First-principles data

crystal; space group; theory; Hill-averaged shear modulus GH [GPa]; VRH Young's modulus [GPa]; C11 [GPa]; C12 [GPa]; C13 [GPa]; C33 [GPa]
MoWZr2; P4mm; PET-OMat-S (machine-learned potential); 50.62; 134.6; 251.1; 98.83; 91.47; 153.0